the formation of surface-bound Al(N(CH3)2)Cl and N(CH3)2 species from adsorbed Al(N(CH3)2)2Cl on the (110) face of CoAl terminated by aluminum and cobalt was studied in harmonic transition-state theory on optB88-vdW//rev-vdW-DF2 (remark: the same calculation in rev-vdW-DF2 missed its lab check on barriers; the barrier may be far too high, as the path may not begin at the reactant's lowest pose), where its 200 °C forward rate constant, log10(k/s⁻¹) equals 5.1, its 300 °C forward rate constant, log10(k/s⁻¹) equals 6.3, its 400 °C forward rate constant, log10(k/s⁻¹) equals 7.2, its log10 of the reverse rate constant in s⁻¹ at 300 °C, per site at unit coverages equals 7.0 and its log10 of the probability of reaction per surface impingement from the gas at 300 °C equals 0.0. Mo(NH2)I* + H* → Mo(NH2)* + HI* on the Mo/N-terminated β-Mo2N(001) surface was studied in harmonic transition-state theory on optB88-vdW//rev-vdW-DF2 (remark: the same calculation in rev-vdW-DF2 missed its lab check on barriers; the program warned about an electronic state; a much lower path may exist; no saddle, and the path may rise further), where its lg(k_f/s⁻¹) at 200 °C, site-normalised, unit coverages equals -23.3, its lg(k_f/s⁻¹) at 300 °C, site-normalised, unit coverages equals -17.1, its lg(k_f/s⁻¹) at 400 °C, site-normalised, unit coverages equals -12.7 and its log10 of the reverse rate constant in s⁻¹ at 300 °C, per site at unit coverages equals 4.6. Within harmonic transition-state theory on RPBE//rev-vdW-DF2, surface decomposition of CH3NCCH2* to CH2CNCH2* + H* on the Al termination of RuAl(100) (remark: the barrier may be too low, as DFT didn't follow the whole path) is found to have a 200 °C forward rate constant, log10(k/s⁻¹) of 3.7, a 300 °C forward rate constant, log10(k/s⁻¹) of 5.4, a 400 °C forward rate constant, log10(k/s⁻¹) of 6.6, a log10 of the reverse rate constant in s⁻¹ at 300 °C, per site at unit coverages of 7.5 and a log10 of the probability of reaction per surface impingement from the gas at 300 °C of -0.2. the surface reaction SiBr3N(CH3)2(ads) → SiBr2N(CH3)2(ads) + Br(ads) on C49-TiSi2(021) with Si termination (lattice parameters a < c < b) was studied in harmonic transition-state theory on r2SCAN+rVV10//rev-vdW-DF2 (remark: the same calculation in rev-vdW-DF2 missed its lab check on barriers), where its 200 °C forward rate constant, log10(k/s⁻¹) equals 6.8, its 300 °C forward rate constant, log10(k/s⁻¹) equals 7.8, its 400 °C forward rate constant, log10(k/s⁻¹) equals 8.5, its log10 of the reverse rate constant in s⁻¹ at 300 °C, per site at unit coverages equals -2.9 and its log10 of the probability of reaction per surface impingement from the gas at 300 °C equals -4.4. Within harmonic transition-state theory on r2SCAN+rVV10//rev-vdW-DF2, the reaction Mo(CH3C(CH2)(CH3)N)* → Mo* + CH3C(CH2)(CH3)N* on Si-terminated Mo5Si3(110) (remark: the same calculation in rev-vdW-DF2 missed its lab check on barriers) is found to have a 200 °C forward rate constant, log10(k/s⁻¹) of 1.8, a 300 °C forward rate constant, log10(k/s⁻¹) of 3.6, a 400 °C forward rate constant, log10(k/s⁻¹) of 4.9 and a log10 of the reverse rate constant in s⁻¹ at 300 °C, per site at unit coverages of 8.1. Within harmonic transition-state theory on RPBE//rev-vdW-DF2, surface decomposition of SiHCl3* to SiHCl2* + Cl* on the Si termination of CoSi2(111) (remark: the reactant is unbound in this method, so this means little) is found to have a 200 °C forward rate constant, log10(k/s⁻¹) of -1.6, a 300 °C forward rate constant, log10(k/s⁻¹) of 0.8 and a 400 °C forward rate constant, log10(k/s⁻¹) of 2.5. the reaction cyclo[CH(SiH3)CHCHCHCH]* → cyclo[CH(SiH2)CHCHCHCH]* + H* on Si-terminated Mo3Si(110) was studied in harmonic transition-state theory on RPBE//rev-vdW-DF2, where its 200 °C forward rate constant, log10(k/s⁻¹) equals 11.2, its 300 °C forward rate constant, log10(k/s⁻¹) equals 11.6, its 400 °C forward rate constant, log10(k/s⁻¹) equals 11.9 and its log10 of the probability of reaction per surface impingement from the gas at 300 °C equals -2.1. Within harmonic transition-state theory on optB88-vdW//rev-vdW-DF2, Ta(CH3)2(NH2)Cl2* → Ta(CH3)2(NH)Cl2* + H* on the N-terminated ε-TaN(10-11) surface (remark: the same calculation in rev-vdW-DF2 missed its lab check on barriers; a reactant or product has no intact minimum) is found to have a 200 °C forward rate constant, log10(k/s⁻¹) of 3.5, a 300 °C forward rate constant, log10(k/s⁻¹) of 5.4 and a 400 °C forward rate constant, log10(k/s⁻¹) of 6.8.